Computed values

Task: estimate the optB86b-vdW on r2SCAN geometries result for interstitial W in VN (P-6m2) (remark: not checked against measurements; it pushes an atom of V off its site).
Answer: W defect formation energy (reference: elemental bulk W) 10.41 eV